compound, case, theory, remark, result
one tungsten atom on an unsupported 1H-MoS2 monolayer with a pair of sulfur vacancies stacked directly above one another in the two faces, at its final position after adsorption, r²SCAN+rVV10, this method missed its lab check, distance of the atom from the monolayer mid-plane 1.51 Å
one Ni atom on free-standing single-layer 1H-MoS2 with a lone substitutional Re on one Mo position, at its final position after adsorption, r²SCAN+rVV10, this method missed its lab check, distance of the atom from the monolayer mid-plane 2.49 Å
one Cs atom on free-standing pristine monolayer 1H-WS2, where it lands, r²SCAN+rVV10, this method missed its lab check, distance of the atom from the monolayer mid-plane 4.42 Å
single Rh atom on freestanding 1H-phase MoS2 monolayer with both S atoms removed from each of two neighbouring columns, at its final position after adsorption, r²SCAN+rVV10, this method missed its lab check, distance of the atom from the monolayer mid-plane 1.88 Å
"one Ni atom on free-standing monolayer 1H-MoSe2 with two Se vacancies, one in each face and as close as they can be", at the transition state for passing through, r²SCAN+rVV10, the top is a crossing of two electronic states, distance of the atom from the monolayer mid-plane 0.47 Å; QTAIM charge of Ni -0.51 e; shortest Ni–Mo interatomic distance 2.20 Å; deformation energy of the sheet 2.39 eV
single Ca atom on free-standing graphene with a 3-atom vacancy cluster (trivacancy), at its final position after adsorption, r²SCAN+rVV10, this method missed its lab check, distance of the atom from the monolayer mid-plane 1.51 Å
single Cr atom on freestanding 1T-ZrS2 monolayer with two S vacancies at nearest sites on opposite faces, at its final position after adsorption, r²SCAN+rVV10, this method missed its lab check, distance of the atom from the monolayer mid-plane 1.75 Å
Au on free-standing pristine 1L h-BN under +4% biaxial strain (tensile), at the energy maximum along the penetration reaction coordinate, r²SCAN+rVV10, -, distance of the atom from the monolayer mid-plane 0.06 Å; QTAIM charge of Au 0.08 e; atomic moment of gold by Hirshfeld analysis 0.26 Bohr magnetons; total magnetisation 1 Bohr magnetons; shortest Au–B interatomic distance 2.00 Å; shortest Au–N interatomic distance 2.02 Å
"Pd adatom on freestanding h-BN monolayer with a one-ring, six-atom pore, 6 rim atoms each bonded to one H", at the energy maximum along the penetration reaction coordinate, r²SCAN+rVV10, -, distance of the atom from the monolayer mid-plane 0.10 Å; QTAIM charge of Pd -0.01 e; atomic moment of palladium by Hirshfeld analysis 0.00 Bohr magnetons; total magnetisation 0 Bohr magnetons; shortest Pd–H interatomic distance 1.83 Å; deformation energy of the sheet 0.21 eV
one Al atom on substrate-free monolayer 1H-TaS2 with one vacant Ta site, at the energy maximum along the penetration reaction coordinate, rev-vdW-DF2, -, distance of the atom from the monolayer mid-plane 0.13 Å; QTAIM charge of Al 2.19 e; atomic moment of aluminum by Hirshfeld analysis 0.00 Bohr magnetons; total magnetisation 0 Bohr magnetons; shortest Al–S interatomic distance 2.38 Å; deformation energy of the sheet 0.75 eV
one titanium atom on an unsupported 1H-MoTe2 monolayer with a pair of tellurium vacancies stacked directly above one another in the two faces, at the energy maximum along the penetration reaction coordinate, r²SCAN+rVV10, -, distance of the atom from the monolayer mid-plane 1.52 Å; QTAIM charge of Ti 1.17 e; atomic moment of titanium by Hirshfeld analysis 0.22 Bohr magnetons; total magnetisation 2 Bohr magnetons; shortest Ti–Mo interatomic distance 2.40 Å; shortest Ti–Te interatomic distance 2.69 Å
single Ni atom on freestanding 1T-ZrS2 monolayer with two S vacancies at nearest sites on opposite faces, at the energy maximum along the penetration reaction coordinate, r²SCAN+rVV10, -, distance of the atom from the monolayer mid-plane 0.49 Å; QTAIM charge of Ni -0.64 e; shortest Ni–Zr interatomic distance 2.43 Å; deformation energy of the sheet 0.18 eV
single Sb atom on freestanding pristine monolayer 1T-TiS2, at the energy maximum along the penetration reaction coordinate, r²SCAN+rVV10, -, distance of the atom from the monolayer mid-plane 0.67 Å; QTAIM charge of Sb 0.64 e; shortest Sb–S interatomic distance 2.47 Å; shortest Sb–Ti interatomic distance 2.62 Å; deformation energy of the sheet 4.95 eV
one Ca atom on defect-free freestanding single-layer 1H-MoTe2, at its final position after adsorption, r²SCAN+rVV10, this method missed its lab check, distance of the atom from the monolayer mid-plane 3.91 Å
one Ti atom on free-standing pristine monolayer 1H-MoSe2, at its deepest site, r²SCAN+rVV10, a lower state that displaces an atom of the sheet isn't counted, distance of the atom from the monolayer mid-plane 0.00 Å; QTAIM charge of Ti 1.30 e; atomic moment of titanium by Hirshfeld analysis 0.00 Bohr magnetons; total magnetisation 0 Bohr magnetons; shortest Ti–Mo interatomic distance 2.37 Å; shortest Ti–Se interatomic distance 2.54 Å
single Hf atom on free-standing monolayer 1H-WS2 with a V_WS6 vacancy complex (one W and its six S neighbours missing), at its final position after adsorption, r²SCAN+rVV10, this method missed its lab check, distance of the atom from the monolayer mid-plane 0.73 Å
one Sn atom on substrate-free monolayer 1H-MoSe2 with one vacant Mo site, at its final position after adsorption, r²SCAN+rVV10, this method missed its lab check, distance of the atom from the monolayer mid-plane 2.93 Å
"one Ru atom on free-standing monolayer 1H-MoS2 with two S vacancies, one in each face and as close as they can be", where it lands, r²SCAN+rVV10, this method missed its lab check, distance of the atom from the monolayer mid-plane 1.94 Å
one Ir atom adsorbed on 4% biaxially tensile-strained free-standing pristine graphene, at its final position after adsorption, r²SCAN+rVV10, this method missed its lab check, distance of the atom from the monolayer mid-plane 1.97 Å
one K atom on free-standing graphene with a six-atom hole (one ring) whose 6 rim atoms each carry one F, where it lands, r²SCAN+rVV10, this method missed its lab check, distance of the atom from the monolayer mid-plane 2.58 Å
single Ti atom on free-standing monolayer 1H-WSe2 with a V_WSe6 vacancy complex (one W and its six Se neighbours missing), at its final position after adsorption, r²SCAN+rVV10, this method missed its lab check, distance of the atom from the monolayer mid-plane 0.51 Å
one Y atom on free-standing monolayer h-BN with a single B vacancy, at the transition state for passing through, r²SCAN+rVV10, -, distance of the atom from the monolayer mid-plane 0.12 Å; QTAIM charge of Y 2.03 e; atomic moment of yttrium by Hirshfeld analysis 0.00 Bohr magnetons; total magnetisation 0 Bohr magnetons; shortest Y–N interatomic distance 2.05 Å; shortest Y–B interatomic distance 2.64 Å
one Co atom on free-standing pristine monolayer 1H-MoTe2, at its deepest site, r²SCAN+rVV10, -, distance of the atom from the monolayer mid-plane 0.38 Å; QTAIM charge of Co -0.07 e; atomic moment of cobalt by Hirshfeld analysis 0.85 Bohr magnetons; total magnetisation 1 Bohr magnetons; shortest Co–Mo interatomic distance 2.34 Å; shortest Co–Te interatomic distance 2.54 Å
one V adatom on free-standing monolayer 1H-MoS2 with a 21.8° pentagon-heptagon tilt boundary containing Mo-Mo bonds, at the energy maximum along the penetration reaction coordinate, r²SCAN+rVV10, -, distance of the atom from the monolayer mid-plane 0.34 Å; QTAIM charge of V 1.10 e; atomic moment of vanadium by Hirshfeld analysis 0.16 Bohr magnetons; total magnetisation 1 Bohr magnetons; shortest V–S interatomic distance 2.40 Å; shortest V–Mo interatomic distance 2.40 Å